RbPbIBr2 (space group Cmc21) / AM05 / electron effective mass m*: 0.47 mₑ
tetragonal Bi2Ba5OSe (space group P4/mmm, no. 123) / DFT (PBEsol) / electron effective mass m*: 0.19 mₑ
hexagonal FeN3O3Br (space group P6_3mc, no. 186) / r²SCAN+rVV10 (remark: doubtful) / electron effective mass m*: 7.25 mₑ
orthorhombic ordered Au2Cd0.5Hg0.5Br4 (space group Amm2, no. 38) / MN15-L / electron effective mass m*: 0.52 mₑ
monoclinic C3H3BrN2S3 (space group P2_1/m, no. 11) / rVV10 / electron effective mass m*: 3.62 mₑ
BaClI (space group C2/m) / r²SCAN+rVV10 / electron effective mass m*: 0.97 mₑ
rhombohedral AuCa2P (space group R3m, no. 160) / DFT (r2SCAN) / electron effective mass m*: 0.48 mₑ
rhombohedral Sn2NiMgO6 (space group R3, no. 146) / DFT (r2SCAN) / electron effective mass m*: 0.30 mₑ
tetragonal CdTl2SiS4 (space group I-42m, no. 121) / WC / electron effective mass m*: 0.37 mₑ
Ba2TlPCl2 (space group P-6m2) / DFT (r2SCAN) (remark: doubtful) / electron effective mass m*: 0.45 mₑ
monoclinic C5FeO5 (space group C2/c, no. 15), under 1.5 GPa / LAK / electron effective mass m*: 3.24 mₑ
monoclinic Cd2Pb3S2Te3 (space group Cm, no. 8) / DFT (PBEsol) (remark: doubtful: the gap is so narrow that the bands may be inverted) / electron effective mass m*: 0.17 mₑ
trigonal SrNa2Se2 (space group P-3m1, no. 164) / hybrid DFT (HSE06) / electron effective mass m*: 0.24 mₑ
triclinic C16H4Br4N4 (space group P-1, no. 2) / rVV10 (remark: doubtful) / electron effective mass m*: 3.18 mₑ
tetragonal NiTa2O6 (nickel tantalate) (space group P-42_1m, no. 113) / DFT (r2SCAN) / electron effective mass m*: 2.19 mₑ
In3AlP3As (space group P3m1), -2.25% biaxial strain in the (0001) plane, other dimensions held / DFT (PBEsol) / electron effective mass m*: 0.08 mₑ
cubic AlCuC4N4 (space group P-43m, no. 215) / v2-sregTM / electron effective mass m*: 2.69 mₑ
orthorhombic HgAgSI (space group Pmma, no. 51), +1.6% isotropic strain within the (001) plane / WC / electron effective mass m*: 0.24 mₑ
orthorhombic ordered Mg0.5Zn0.5In2O4 (space group Amm2, no. 38) / DFT (PBEsol) / electron effective mass m*: 0.16 mₑ
orthorhombic Ag2PbGeO4 (space group I222, no. 23) / hybrid DFT (HSE06) / electron effective mass m*: 0.67 mₑ
orthorhombic AuC2N3 (space group Cmcm, no. 63) / TASK / electron effective mass m*: 0.30 mₑ
SrSO3 (space group P21/m) / DFT (LDA) / electron effective mass m*: 1.03 mₑ
rhombohedral Tl2O (dithallium oxide) (space group R-3m, no. 166), uniaxial [11-20] strain of -0.75% / r²SCAN+D3(BJ) (remark: doubtful) / electron effective mass m*: 0.18 mₑ
trigonal PtSnTiS6 (space group P3m1, no. 156), (0001) in-plane biaxial strain of +1.6%, no out-of-plane cell relaxation / rev-vdW-DF2 (remark: doubtful: the gap is so narrow that the bands may be inverted) / electron effective mass m*: 0.92 mₑ
NaLa2TlTe4 (space group P2/m) / vdW-DF-cx (remark: doubtful) / electron effective mass m*: 0.58 mₑ
hexagonal AgCuSc2O4 (space group P-6m2, no. 187) / WC / electron effective mass m*: 0.78 mₑ
trigonal ordered Mg2Sn0.5Si0.5O4 (space group P3m1, no. 156) / BLYP+D3 / electron effective mass m*: 0.43 mₑ
alpha-CF4 (space group C2/c), at 4 GPa / GLLB-SC / electron effective mass m*: 0.74 mₑ
BaPtO3 (space group P63/mmc) / TPSS / electron effective mass m*: 0.98 mₑ
monoclinic C7H6As2 (space group P2_1, no. 4) / rVV10 / electron effective mass m*: 1.18 mₑ
triclinic HgPb3Te4 (space group P1, no. 1), 46% unlike-species pairs, P1 ordering / DFT (r2SCAN) / electron effective mass m*: 0.25 mₑ
orthorhombic SnGaLiSe4 (space group Aem2, no. 39) / DFT (PBEsol) / electron effective mass m*: 0.15 mₑ